First-principles data

We ran r²SCAN+rVV10 on Bi₃SiS₆ (Cmc2₁) and found that its volume per atom is 25 Å3/atom.
When RaCuZnF7 (P21/c) is calculated with r²SCAN+U, the volume per atom is 13 Å3/atom.
We ran r²SCAN+rVV10 on In₂TeO₆ (P321) and found that its volume per atom is 12 Å3/atom.
We ran r²SCAN on the La-Co-Sn compound La₆CoSn₂ (Amm2) and found that its volume per atom is 31 Å3/atom.